Calculated properties

| compound | functional | result |
|---|---|---|
| adsorbed CH₃C(CH₂)CH₃ on Al/Sc-terminated Al₃Sc(111) | rev-vdW-DF2 | ΔZPE of adsorption 0.02 eV; Bader net charge Q_ads -0.08 e; ΔΦ_ads at an area of 1.16 nm² per adsorbate -0.51 eV; highest harmonic vibrational frequency of the adsorbate 3112 cm^-1 |
| Ru(CO)₅ adsorption on Ru/Si-terminated CsCl-type RuSi(110) | rev-vdW-DF2 | ΔZPE of adsorption 0.01 eV; Bader net charge Q_ads -0.43 e; ΔΦ_ads at an area of 1.7 nm² per adsorbate 0.21 eV; highest harmonic vibrational frequency of the adsorbate 2056 cm^-1 |